First-principles data

With HSE06, we obtain for ZnIn2GeO6 (space group R3) (ε_[0001] = -1.6%, uniaxial) an atomic volume of 11 Å3/atom.

Calculations on Fr2KInCl6 (space group Fm-3m) with PET-MAD-S 1.6 (machine-learned potential) yield an atomic volume of 33 Å3/atom.

Calculations on Co7Pd2 (space group P-31m) with EAM (force field) yield an incompressibility of 174 GPa.

With SevenNet-l3i5 (machine-learned potential), we obtain for Mg2ZnO3 (space group P-3m1) a shear modulus (VRH average) of 77.20 GPa, a VRH-averaged elastic modulus E of 197.8 GPa, a C11 of 275.1 GPa, a C12 of 96.17 GPa, a C13 of 82.30 GPa and a C33 of 281.5 GPa.

Calculations on Mg3MoN4 (space group Pmn21) (biaxial ε_∥ = -0.75%, (010) plane) with HSE06 (remark: doubtful) yield an electron effective mass m* of 1.87 m₀.

With PET-OMat-S (machine-learned potential), we obtain for ScZr4Tl5 (space group P4/mmm) an atomic volume of 23 Å3/atom.

Calculations on ordered Ge1.25Si1.75C (space group Pm) (external pressure of 10 GPa) with rev-vdW-DF2 yield a calculated band gap of 0.0 eV.

Calculations on ZrS3 (space group P21/m) (+6.75% shear, axes [001] and [010]) with HSE06+D3 yield an electron effective mass m* of 0.66 m₀.